Computed values

AcCoPH (P4/nmm, No. 129) by DFT (r2SCAN) → volume 16.6 Å³/atom
Zr2Pt2GaSb (zirconium platinum gallium antimonide) (I-42d, No. 122) by r2SCAN shifted to the HSE06 gap → refractive index at 589 nm (across c) 5.17, refractive index at 589 nm (along c) 5.29
Ba2Pd3P3 (barium palladium phosphide) (Immm, No. 71) by DFT (r2SCAN) → bulk modulus 88 GPa
CuTi5S10 (copper titanium sulfide) (P-1, No. 2) by DFT (r2SCAN) → resistivity times mean free path along worst axis 68.6 ×10⁻¹⁶ Ω m²
HfCu5Zn7 intermetallic (Imm2, No. 44) by DFT (r2SCAN) → reflectance (450 nm) 49 %, reflectance (550 nm) 64 %, reflectance (633 nm) 72 %, reflectance (650 nm) 72 %
Y3Ag4Zn2 (Amm2) by DFT (r2SCAN) → interband ε2 (0.5 eV) 93, interband ε2 (0.75 eV) 49, interband ε2 (1 eV) 30, interband ε2 (1.25 eV) 17, interband ε2 (1.5 eV) 13, interband ε2 (2 eV) 18
Mn5S6 (manganese sulfide) (C2/m, No. 12) by hybrid DFT (HSE06) → computed band gap 0.00 eV
Ba3CrNb2O9 (barium chromium niobium oxide) (P-3m1, No. 164) by hybrid DFT (HSE06) → sizes of the largest moments within atomic spheres (Cr) 2.38 μB, sizes of the largest moments within atomic spheres (Nb) 0.21 μB